At the r²SCAN-D4//ωB97X-D3(BJ) level, the gas-phase dissociative ionization e⁻ + Hf(NMe2)4 → Hf(NMe2)3 + NMe2⁺ (rearranged) + 2 e⁻ (remark: not checked against measurements) shows a thermodynamic threshold (T = 0 K) of 9.83 eV.
At the r²SCAN molecular dynamics level, the recoil ejection of Cu from the surface of Cl-modified Cu(100) (7.9 Cl nm⁻² added to the bare surface) (kick along the outward normal to the Cu atom, which has 8 Cu-Cu and 2 Cu-Cl bonds to the surface and lies 1.66 Å below the highest atom, 1.01 nm² cell at 0 K, one trajectory after a recoil of 6.237 eV, the departing fragment being the kicked atoms with any ligands that hung on them, less any that have broken away) shows a restoring force on the departing fragment at 107.72 fs of 1.78 eV/Å, a restoring force on the departing fragment at 136.91 fs of -0.01 eV/Å, a restoring force on the departing fragment at 163.32 fs of -0.22 eV/Å and a restoring force on the departing fragment at 189.18 fs of 2.93 eV/Å.
According to PBEsol, ruthenium monosilicide (space group Pm-3m, no. 221) (pure shear stress on the (112) plane in the [11-1] direction) (remark: past the first instability in r2SCAN) has a shear stress (true) at 14% applied shear strain of 16.2 GPa, a shear stress (true) at 17.5% applied shear strain of 18.2 GPa, a shear stress (true) at 21% applied shear strain of 19.2 GPa, a shear stress (true) at 24.5% applied shear strain of 19.7 GPa, a shear stress (true) at 28% applied shear strain of 19.5 GPa and a shear stress (true) at 31.5% applied shear strain of 19.0 GPa.
According to r2SCAN, F on O's site next to Zr on Sc's site in cubic Sc2O3 (space group Ia-3) (in its lowest form at each charge) (remark: one charge would lose its carrier to a band; not checked against measurements) has a (0/−1) defect level above the top of the valence band of 4.60 eV, a pressure dependence of the (0/-1) level above EV, d(ET − EV)/dP of 16 meV/GPa and a d(EC − ET)/dp, 0/-1 level of -8 meV/GPa.
According to CCSD(T)//ωB97X-D3(BJ), the gas-phase ion-pair formation e⁻ + SH(NMe2) → SH⁻ + NMe2⁺ (rearranged) + e⁻ (remark: not checked against measurements) has a thermodynamic threshold (T = 0 K) of 6.01 eV.
According to r2SCAN, tellurium incorporated on the oxygen sublattice in bixbyite diindium trioxide (space group Ia-3, no. 206) (net magnetization 0 μB (q = +2), 1 μB (q = +1)) (remark: one charge is never the lowest (negative U); the host also self-traps holes; from an extrapolated curve; such barriers missed their lab check, and real ones can be far lower) has a Marcus hole-capture barrier, q = +1 of 0.07 eV.
According to r²SCAN with semicore states, a Zn atom (bonded to 4 O at 1.88 to 2.05 Å) in Ga-Zn-O in the amorphous phase (Ga:Zn at. ratio 1:1) (defect-free, melt-quenched sample 3) (remark: such values missed their lab check; a learned potential made the glass) has a nuclear quadrupole coupling constant C_Q of ⁶⁷Zn of 17.1 MHz.
At the CCSD(T)//ωB97X-D3(BJ) level, the gas-phase dissociative ionization e⁻ + GaMe(SMe) → GaMe + SMe⁺ (rearranged) + 2 e⁻ (remark: not checked against measurements) shows a thermodynamic threshold (T = 0 K) of 9.66 eV.
According to HSE06 (relaxed in HSE06), one N atom replacing one O atom in amorphous In-Ga-Zn oxide (In:Ga:Zn atomic ratio 1:2:1) (O site, originally CN = 3 with r(O–Ga) = 1.82, 1.87 Å and r(O–In) = 2.08 Å) (remark: a learned potential made the glass; not checked against measurements, and a related check on crystals missed; one site in one model; includes a lasting rearrangement of the glass) has an effective electron–electron correlation energy U of 0.64 eV.
At the PBEsol ΔSCF on HSE06 geometries level, a Si atom (bonded to 3 Si at 2.34 to 2.39 Å and 1 P at 2.35 Å; bonded to the added P; 2.4 Å into the Si from the interface) at P on Si's site with added H (charge +2; 2.7 Å into the Si from the interface) in a stack of SiO2 on (001) silicon (remark: atoms' shifts narrowly missed their lab check; one small model of the interface; the frozen core made Si's shifts 12% too large in test molecules) shows a Si 2p core-level shift relative to the same atom in the defect-free structure of 0.98 eV, an initial-state Si 2p binding energy shift relative to the same atom in the defect-free structure of 1.13 eV and a final-state contribution to the Si 2p core-level shift relative to the same atom without the defect of -0.15 eV.
At the r2SCAN level, an O atom (bonded to 1 In and 3 Zn; 3.11 Å from the defect) at an O vacancy holding one H (charge +1; as H on metal; the missing O was bonded to 4 Zn; nearest metals Zn at 1.9 Å, Zn at 1.9 Å, Zn at 2.1 Å, Zn at 2.6 Å and Zn at 3.2 Å) in In-Zn-O in the amorphous phase (In:Zn at. ratio 1:5) (remark: not checked against measurements; a learned potential made the glass; without the cell's charged background, about 0.2 eV higher per unit of positive charge; with the core hole its sign may differ) shows an initial-state O 1s core-level binding energy shift relative to the O average in the defect-free film of 0.14 eV and a change in the atom's initial-state O 1s binding energy on introducing the defect of 0.22 eV.
According to r2SCAN, near-interface Ge_Ga in an a-HfO2/a-InGa3Zn2O8 stack (0.6 Å into the amorphous InGa3Zn2O8 from interface 2, at a site bonded to 4 O, Fermi level at the VBM of amorphous InGa3Zn2O8, against Ge and α-Ga) (remark: one site in one model; includes a wider rearrangement of the stack; not converged with the cell's size; not checked against measurements) has a defect formation energy in charge state +1 of -0.77 eV.